Calculated properties

[DFT (r2SCAN)] TaNb3Pd8 [C2/m, no. 12]: N(E) within ~0.4 eV of EF = 0.600 states/eV per atom, highest zone-center phonon frequency of the computed cell = 219.6 1/cm, energy of mixing ΔE_mix (reference states: TaPd2 and NbPd2, both in space group Immm) = 0.460 meV atom⁻¹
[mBEEF] CrB-type ScSi: N(E) within ~0.4 eV of EF = 0.489 states/eV per atom
[DFT (r2SCAN)] Y5P [C2/m]: N(E) within ~0.4 eV of EF = 1.222 states/eV per atom, highest zone-center phonon frequency of the computed cell = 342.9 1/cm
[HISS+SOC] Hf3ZrTi2N6 [P4/mmm, no. 123]: N(E) within ~0.4 eV of EF = 0.307 states/eV per atom